First-principles data

prereaction complex for the ligand exchange ScBr3(g) + SiH(CH3)3(g) → ScHBr2(g) + SiBr(CH3)3(g), 2S+1 = 1
functional: ωB97M-V//ωB97X-D3(BJ)
remark: not checked against measurements
enthalpy at 298 K with respect to the infinitely separated reactants: -75.4 kJ mol⁻¹

the reactant complex of the gas-phase ligand exchange TiH3F + AlH3 → TiH4 + AlH2F, singlet
functional: PW6B95-D3(BJ)//ωB97X-D3(BJ)
remark: not checked against measurements
enthalpy at 298 K with respect to the infinitely separated reactants: -154.3 kJ mol⁻¹

pre-reaction complex for the gas-phase abstraction reaction In(CH3)3 + Br → In(CH2)(CH3)2 + HBr, in the doublet electronic state
functional: PW6B95-D3(BJ)//ωB97X-D3(BJ)
remark: not checked against measurements
enthalpy at 298 K with respect to the infinitely separated reactants: -132.1 kJ mol⁻¹

the reactant complex of the gas-phase protolysis Sc(NH2)2Br + NH3 → Sc(NH2)3 + HBr, singlet
functional: PW6B95-D3(BJ)//ωB97X-D3(BJ)
remark: not checked against measurements
enthalpy at 298 K with respect to the infinitely separated reactants: -112.4 kJ mol⁻¹

product complex of the gas-phase reaction Hf(CH3)2Cp2 + SiH(NH2)3 → HfH(CH3)2Cp + Si(NH2)3(cyclo[CHCHCHCHCH]), singlet; second reactant: a molecular model of a hydride on nitride; surface modeled: silicon nitride
functional: r2SCAN-D4//ωB97X-D3(BJ)
remark: not checked against measurements
enthalpy at 298 K with respect to the infinitely separated reactants: 78.9 kJ mol⁻¹

the reactant complex of the gas-phase protolysis Al(CH3)2Cl + CH3CH(CH3)OH → Al(CH3CH(CH3)O)(CH3)Cl + CH4, singlet
functional: PBE0-D3(BJ)//ωB97X-D3(BJ)
remark: not checked against measurements
enthalpy at 298 K with respect to the infinitely separated reactants: -101.3 kJ mol⁻¹

intermediate complex on the reactant side of the transition state for the gas-phase insertion RhCl3 + SiF2 → Rh(SiClF2)Cl2, 2S+1 = 1
functional: r2SCAN-D4//ωB97X-D3(BJ)
remark: not checked against measurements; a ground state's spin is unsure
enthalpy at 298 K with respect to the infinitely separated reactants: -53.0 kJ mol⁻¹

the reactant complex of the gas-phase protolysis In(NH2)Cl2 + NH3 → In(NH2)2Cl + HCl, singlet
functional: PBE0-D3(BJ)//ωB97X-D3(BJ)
remark: not checked against measurements
enthalpy at 298 K with respect to the infinitely separated reactants: -103.7 kJ mol⁻¹

reactant complex of the gas-phase ligand exchange ScCp2Cl + Si2H6 → ScHCp2 + SiH3SiH2Cl, 2S+1 = 1
functional: r2SCAN-D4//ωB97X-D3(BJ)
remark: not checked against measurements
enthalpy at 298 K with respect to the infinitely separated reactants: -26.9 kJ mol⁻¹

the reactant complex of the gas-phase abstraction Ru(CH2CHCHCH2)(PhEt) + Br → Ru(cyclo[C(CHCH3)CHCHCHCHCH])(CH2CHCHCH2) + HBr, doublet; PhEt: ethylbenzene
functional: PW6B95-D3(BJ)//ωB97X-D3(BJ)
remark: not checked against measurements
enthalpy at 298 K with respect to the infinitely separated reactants: -121.2 kJ mol⁻¹

reactant complex of the gas-phase ligand exchange MoHCp(CO)3 + Al(CH3)3 → Mo(CH3)Cp(CO)3 + AlH(CH3)2, 2S+1 = 1
functional: ωB97M-V//ωB97X-D3(BJ)
remark: not checked against measurements
enthalpy at 298 K with respect to the infinitely separated reactants: -38.8 kJ mol⁻¹

gas-phase CrO2Cl2 + SiCl3 abstraction product complex before separation into CrO2Cl and SiCl4, in the doublet electronic state
functional: PBE0-D3(BJ)//ωB97X-D3(BJ)
remark: not checked against measurements
enthalpy at 298 K with respect to the infinitely separated reactants: -217.3 kJ mol⁻¹

prereaction complex for the ligand exchange SiH(OCH3)3(g) + BH3(g) → SiH2(OCH3)2(g) + BH2OCH3(g), 2S+1 = 1
functional: PBE0-D3(BJ)//ωB97X-D3(BJ)
remark: not checked against measurements
enthalpy at 298 K with respect to the infinitely separated reactants: -80.5 kJ mol⁻¹

the reactant complex of the gas-phase ligand exchange MoI4 + SiH3N(CH3)2 → Mo(N(CH3)2)I3 + SiH3I, triplet
functional: ωB97M-V//ωB97X-D3(BJ)
remark: not checked against measurements
enthalpy at 298 K with respect to the infinitely separated reactants: -59.9 kJ mol⁻¹

the reactant complex of the gas-phase reaction WCl5 + Si(OSiH3)3 → WCl4 + SiCl(OSiH3)3, triplet; second reactant: a molecular model of an E′ centre, which is a threefold Si with an unpaired electron; surface modeled: silica
functional: PBE0-D3(BJ)//ωB97X-D3(BJ)
remark: not checked against measurements; strong spin-orbit coupling is left out
enthalpy at 298 K with respect to the infinitely separated reactants: -53.3 kJ mol⁻¹

reactant complex of the gas-phase oxidative addition Rh(EtCp) + H2S → RhH(EtCp)(SH), 2S+1 = 3
functional: PW6B95-D3(BJ)//ωB97X-D3(BJ)
remark: not checked against measurements
enthalpy at 298 K with respect to the infinitely separated reactants: -98.9 kJ mol⁻¹